Computed values

Formula; Symmetry; System; Functional; Remark; ¹⁷⁷Hf isotropic hyperfine parameter a_iso [MHz]; ¹⁷⁷Hf dipolar HFC A_dip (A∥ = A_iso + 2A_dip) [MHz]
monoclinic HfO2; P21/c; S on O's site next to interstitial F, charge 0, spin 1/2, on the O site with 3 Hf at a mean 2.08 Å, about C1 symmetry, nucleus: Hf with 7 O at 2.04 to 2.24 Å, 4.08 Å from the atom with the most spin; PBEsol on HSE06 geometries; "this charge is never the stable one; the isotropic part lacks core polarization"; 12.9; 2.22
ordered Hf0.5Zr0.5O2; Pc; N-for-O substitution paired with a C-for-O substitution (N_O–C_O), polar orthorhombic phase, Hf and Zr in alternate (001) planes, charge 0, spin 1/2, on the O site with 2 Hf and 2 Zr at a mean 2.19 Å and the O site with 2 Hf and 2 Zr at a mean 2.19 Å, about C1 symmetry, nucleus: Hf with 6 O at 2.07 to 2.22 Å and 1 C at 2.38 Å, 2.38 Å from the atom with the most spin; DD-PBE0 on HSE06 geometries; the isotropic part lacks core polarization; 65.4; 5.37
aluminum nitride; -; missing N atom paired with a Hf-for-Al substitution (v_N–Hf_Al), charge -1, spin 1/2, about C1 symmetry, nucleus: Hf with 4 N at 2.09 to 2.93 Å, part of the defect and with the most spin; DD-PBE0 on HSE06 geometries; "hardly checked against measurements for such a metal; the orbital term is left out, and may be large; the isotropic part lacks core polarization"; 41.9; 28.7
hafnon (hafnium orthosilicate); -; Fe-for-Hf substitution (Fe_Hf), charge +1, spin 7/2, about C1 symmetry, nucleus: Hf with 8 O at 2.06 to 2.30 Å, 3.84 Å from the atom with the most spin; PBEsol on HSE06 geometries; "hardly checked against measurements for such a metal; not a gapped ground state in this method; the isotropic part lacks core polarization"; -1.74; -0.10
β-silicon nitride; -; missing N atom paired with a Hf-for-Si substitution (v_N–Hf_Si), charge 0, spin 1/2, on the N site with 3 Si at a mean 1.73 Å, about Cs symmetry, nucleus: Hf with 4 N at 2.01 to 2.74 Å, part of the defect and with the most spin; HSE; "hardly checked against measurements for such a metal; the orbital term is left out, and may be large; the isotropic part lacks core polarization"; -5.11; 12.7
monoclinic ZrO2; P21/c; Ga on Zr's site next to Hf on Zr's site, charge 0, spin 1/2, about C1 symmetry, nucleus: Hf with 7 O at 2.04 to 2.27 Å, part of the defect, 5.76 Å from the atom with the most spin; HSE; "a lower, rearranged state exists; the isotropic part lacks core polarization"; -0.03; 0.01